Compound, Symmetry, Case, Method, Remark, Result
NpO2, Fm-3m, -, rVV10+U, doubtful, Hill-averaged shear modulus G_H 78.37 GPa; VRH-averaged elastic modulus E 207.8 GPa; single-crystal elastic constant C11 369.2 GPa; single-crystal elastic constant C12 113.6 GPa; single-crystal elastic constant C44 55.86 GPa; Poisson's ratio (Voigt–Reuss–Hill average) 0.326
TlCuSe, P63/mmc, -, PET-MAD-S 1.6 (machine-learned potential), -, Hill-averaged shear modulus G_H 19.05 GPa; VRH-averaged elastic modulus E 50.27 GPa; single-crystal elastic constant C11 93.10 GPa; single-crystal elastic constant C12 51.64 GPa; single-crystal elastic constant C13 23.75 GPa; single-crystal elastic constant C33 57.76 GPa
La2SnBr2, P-3m1, -, vdW-DF-C09, -, Hill-averaged shear modulus G_H 13.48 GPa; VRH-averaged elastic modulus E 35.37 GPa; single-crystal elastic constant C11 68.63 GPa; single-crystal elastic constant C12 34.45 GPa; single-crystal elastic constant C13 32.88 GPa; single-crystal elastic constant C33 26.06 GPa
NaBaHgSb, "F4̄3m, No. 216", -, PET-OMat-S+D3(BJ) (machine-learned potential), -, Hill-averaged shear modulus G_H 12.33 GPa; VRH-averaged elastic modulus E 32.35 GPa; single-crystal elastic constant C11 50.40 GPa; single-crystal elastic constant C12 17.76 GPa; single-crystal elastic constant C44 10.21 GPa; Poisson's ratio (Voigt–Reuss–Hill average) 0.312
Ta₁₁Cr, "Cmmm, No. 65", -, MACE-MPA-0 (machine-learned potential), -, Hill-averaged shear modulus G_H 45.36 GPa; VRH-averaged elastic modulus E 126.9 GPa; Poisson's ratio (Voigt–Reuss–Hill average) 0.399; polycrystalline P-wave velocity 4.103 km s⁻¹; transverse sound velocity v_t of the polycrystalline aggregate 1.682 km s⁻¹; Θ_D (elastic) 217.8 K
TiWNiAl5, P2, -, PET-OMat-S (machine-learned potential), -, Hill-averaged shear modulus G_H 77.83 GPa; VRH-averaged elastic modulus E 195.2 GPa; Poisson's ratio (Voigt–Reuss–Hill average) 0.254; polycrystalline P-wave velocity 6.284 km s⁻¹; transverse sound velocity v_t of the polycrystalline aggregate 3.608 km s⁻¹; Θ_D (elastic) 486.3 K
Rb₂CaBr₄, "I4/mmm, No. 139", -, PET-OMat-S (machine-learned potential), -, Hill-averaged shear modulus G_H 6.97 GPa; VRH-averaged elastic modulus E 18.09 GPa; single-crystal elastic constant C11 32.61 GPa; single-crystal elastic constant C12 4.64 GPa; single-crystal elastic constant C13 7.77 GPa; single-crystal elastic constant C33 28.24 GPa
Sc2InGa2N5, P-1, P-1 order with 56% unlike pairs, PET-OMAD-S (machine-learned potential), -, Hill-averaged shear modulus G_H 114.8 GPa; VRH-averaged elastic modulus E 287.9 GPa; highest Gamma-point phonon wavenumber of the calculated cell 626.9 1/cm; ΔE vs. C2/m order -1.780 meV/atom; Poisson's ratio (Voigt–Reuss–Hill average) 0.254; polycrystalline P-wave velocity 7.407 km s⁻¹
1T-titanium(IV) sulfide, "P3̄m1, No. 164", -, r2SCAN+D3(BJ), -, Hill-averaged shear modulus G_H 32.34 GPa; VRH-averaged elastic modulus E 78.05 GPa; single-crystal elastic constant C11 158.0 GPa; single-crystal elastic constant C12 31.90 GPa; single-crystal elastic constant C13 10.86 GPa; single-crystal elastic constant C33 47.51 GPa
MgZn₃Se₄, "P4̄m2, No. 115", -, PET-OMat-S (machine-learned potential), -, Hill-averaged shear modulus G_H 23.92 GPa; VRH-averaged elastic modulus E 62.31 GPa; single-crystal elastic constant C11 91.52 GPa; single-crystal elastic constant C12 23.73 GPa; single-crystal elastic constant C13 42.38 GPa; single-crystal elastic constant C33 73.85 GPa
Mn12Si5, R32, -, PET-OMat-S (machine-learned potential), -, Hill-averaged shear modulus G_H 70.66 GPa; VRH-averaged elastic modulus E 184.9 GPa; single-crystal elastic constant C11 291.2 GPa; single-crystal elastic constant C12 133.9 GPa; single-crystal elastic constant C13 115.1 GPa; single-crystal elastic constant C33 185.8 GPa
Rh₆NiCu, "C2/m, No. 12", -, MACE-MPA-0 (machine-learned potential), -, Hill-averaged shear modulus G_H 108.8 GPa; VRH-averaged elastic modulus E 283.8 GPa; Poisson's ratio (Voigt–Reuss–Hill average) 0.305; polycrystalline P-wave velocity 5.848 km s⁻¹; transverse sound velocity v_t of the polycrystalline aggregate 3.100 km s⁻¹; Θ_D (elastic) 432.5 K